Calculated properties

compound; space group; method; result; measured
Cs2BaEuI6 (cesium barium europium iodide); P31c; PBE; V/N 58.9 Å^3/atom; -
K3NiPd2F9; P-3m1; r2SCAN+U; net magnetization 0.00 Bohr magnetons per atom; -
Tl2C15F2; Pm; r2SCAN+rVV10; "mass density 4.63 g/cm^3; signed distance to the hull of all other phases (positive above) 16 meV/atom; E_coh per atom 6.81 eV atom⁻¹; DOS(E_F) 0.01 per eV per atom"; -
As2O3; P321; HSE06+D3; "calculated minimum direct band gap 4.79 eV; mass density 3.72 g/cm^3; signed distance to the hull of all other phases (positive above) 82 meV/atom"; "As2O3 (cubic (arsenolite), Fd-3m): density = 3890 kg/m³; As2O3 (monoclinic, P21/c): band gap = 4.0 eV"
BaFeCrF7 (barium iron chromium fluoride); C2; r2SCAN; V/N 13.2 Å^3/atom; -
SrPu2O6; P3112; r2SCAN; calculated minimum direct band gap 0.76 eV; -
(H3O)I·H2O; P1; optB86b-vdW; mass density 2.37 g/cm^3; -
Cs3Rb2(SCN)5; P1; r2SCAN; "mass density 2.72 g/cm^3; signed distance to the hull of all other phases (positive above) 41 meV/atom; E_coh per atom 4.54 eV atom⁻¹"; -